At the B3LYP-D4/C-PCM level, the intermediate in the aqueous cleavage of the Si-O bond of Si(OH)3-OH by water (2 further explicit waters, in pure water, associative path; at this point: adduct) shows a Si-O distance (bond to the leaving group) of 1.736 Å.

At the HSE06 level, interstitial Cl near the interface of HfO2/SiO2 on Si(001) (model 2) (1.7 Å into the amorphous SiO2 from interface 4, the lower (001) face of Si against SiO2, bonded to 1 Si at charge +1, bonded to 1 Hf + 1 Si at charge -1, Fermi level at the VBM of Si, against Cl2 molecules) (remark: one site in one model; its rebonding leaves an atom further out short of a bond; not converged with the cell's size; not checked against measurements) shows a formation energy (charge +1) of -0.87 eV.

According to LAK on r2SCAN geometries, an In atom (bonded to 6 O; 3.71 Å from the defect) at an O vacancy (charge +2; the missing O was bonded to 2 In and 2 Zn; nearest metals Zn at 2.1 Å, In at 2.3 Å, Zn at 2.5 Å, In at 3.0 Å and In at 3.6 Å) in In-Zn-O in the amorphous phase (In:Zn at. ratio 1:1) (remark: such values missed their lab check, which had only other elements; a learned potential made the glass; includes a lasting rearrangement of the glass) has a quadrupole coupling C_Q of ¹¹⁵In of 154 MHz.

According to rev-vdW-DF2//r2SCAN+rVV10, the etch step (*Ge)(*GeH)2GeH + H2(g) → (*GeH)2GeH2 + *GeH (H2 breaking the Ge-Ge back bond) on Ge(110), with one H on each top Ge atom (1.36 nm² cell) (remark: r2SCAN+rVV10 missed its lab check on barriers) has an activation barrier (from the adsorbed state) of 2.30 eV, a transition-state energy (relative to the separated reactants) of 2.27 eV and a reverse barrier of 1.66 eV.

According to rev-vdW-DF2, solid Cd(C17H29)2 (C17H29 has SMILES CC(C)(C)c1cc(C(C)(C)C)[c-](C(C)(C)C)c1) (P21/c phase, molecular solid, 2 formula units in each primitive cell) (remark: this method missed its lab check on differences between like compounds; this functional's sublimation energies depend on the pseudopotentials) has a static sublimation energy (no vibrations) of 162.1 kJ/mol, a sublimation enthalpy at 298 K (estimated as the static energy minus 2RT) of 157.1 kJ/mol, an energy to separate the crystal into unrelaxed molecules of 166.9 kJ/mol and an energy change of a free molecule on relaxing from its shape in the crystal of -4.9 kJ/mol.

According to B3LYP-D4/C-PCM, the first transition state in the aqueous cleavage of the Hf-O bond of Hf(OH)F2-OHf(OH)3 (a cluster model of HfO2) by HCl (3 further explicit waters, etchant at 1 mol/L, its parts already together, a path on which the metal first binds the new group; at this point: Hf-Cl forms) has a Hf-O distance (bond to the leaving group) of 2.107 Å, a magnitude of the imaginary frequency of 67 cm-1, a Hf-Cl distance (forming bond) of 3.400 Å and an angle between the forming bond and the bond to the leaving group of 75 degrees.

At the r2SCAN level, an O atom (bonded to 2 In and 1 Ga; 3.81 Å from the defect) at interstitial H (charge -1; as H on metal; nearest metals In at 1.8 Å, In at 2.1 Å, In at 3.1 Å, Ga at 3.3 Å and Ga at 3.3 Å) in In-Ga-O in the amorphous phase (In:Ga at. ratio 1:1) (remark: such values missed their lab check; a learned potential made the glass; usually not the lowest form at this charge; includes a lasting rearrangement of the glass) shows a quadrupole coupling C_Q of ¹⁷O of 5.39 MHz and a field-gradient asymmetry η of 0.23.

At the harmonic transition-state theory on r2SCAN+rVV10//rev-vdW-DF2 level, AlHCl₂* → AlHCl* + Cl* on Co(0001) (remark: the same calculation in rev-vdW-DF2 missed its lab check on barriers; a bond is so stretched that an adsorbate may be little more than its pieces; the saddle has no imaginary mode on a rigid slab) shows a log10 of the forward rate constant in s⁻¹ (200 °C) of 11.6, a log10 of the forward rate constant in s⁻¹ (300 °C) of 11.7 and a log10 of the forward rate constant in s⁻¹ (400 °C) of 11.8.

According to LC-ωPBE-D3(BJ)/SMD//B3LYP-D4, H₃O⁺-assisted hydrolysis of Si(GeH₃)₃–GeH₃ (a cluster mimicking SiGe) at the Si–Ge bond in water (3 additional explicit water molecules, 1 M etchant, direct pathway without adduct formation) (remark: this method missed its lab check; probably too high, as the hydronium must stay beside the bond; ωB97M-V's barriers for Ge and SiGe are far above those from measured etch rates) has a Gibbs energy barrier at 25 °C (largest rise from the reactants or any minimum reached first) of 204.3 kJ/mol and a log10 of the Eyring rate per bond in s⁻¹ (25 °C, 1 mol/L of etchant) of -23.0.

At the optB88-vdW//rev-vdW-DF2 level, the reaction AlH(EtCp)* → AlH* + (EtCp)* on Al-terminated NiAl(100) (remark: the same calculation in rev-vdW-DF2 missed its lab check; an adsorbate's ring lies on the surface, and has nearly left its metal; the barrier may be far too high, as the path may not begin at the reactant's lowest pose; no saddle, as the path falls straight to the products) shows an energy of the proposed path's top above the adsorbed reactant of 0.61 eV.

At the r2SCAN+rVV10 level, the band of the bend of SiH bonded to Ge and two Si (2 modes per cell) at the reacting site before the step H* + H* → H2(g) (at the two atoms of one dimer (Si-H and Ge-H)) on otherwise clean Si(001)-2×1 (2.4 nm² cell) (remark: not checked against measurements) shows an infrared intensity (per cell, field normal to the surface) of 0.1 km/mol.

According to ωB97X-D3(BJ), gaseous AsMe2(tBu)⁺ (doublet, cation of: (tert-butyl)dimethylarsine) has a shortest As-C distance (center to ligand) of 1.914 Å, a longest As-C distance (center to ligand) of 1.960 Å, a smallest C-As-C angle of 109 degrees and a largest C-As-C angle of 113 degrees.